Calculated properties

With BLYP, we obtain for RuCoAl2 [No. 65] a calculated band gap of 0.00 eV.
With HSE, we obtain for the (11-20) surface of NaIrS2 [P-3m1] (9.1 Å film) a calculated band gap of 1.19 eV.
With HSE, we obtain for Ti2MnS6 [No. 12] a calculated band gap of 0.41 eV.
Calculations on a (110) slab of BaSrAgBi [No. 216] (5.7 Å film) with HSEsol yield a calculated band gap of 0.39 eV.
Calculations on ScAu3 [Pmmn] with HSE03 yield a calculated band gap of 0.00 eV.
With HSE, we obtain for a (110) slab of MgCo5Ga4 [No. 123] (6.1 Å film) a calculated band gap of 0.00 eV.
With GGA-PBEsol, we obtain for MgZr4N5 [I4/m] a calculated band gap of 0.00 eV.
Calculations on a (101) slab of Ag3Cu2 [No. 129] (5.6 Å film) with r²SCAN yield a calculated band gap of 0.00 eV.